{"formula": "CH3(ads) on Ru(0001)", "case": "A = 1.02 nm²", "xc": "rev-vdW-DF2", "remark": "at best metastable in rev-vdW-DF2; a forced packing, past saturation", "mean adsorption energy per adsorbate (negative if bound) (12.8 per nm²) [eV]": -1.34}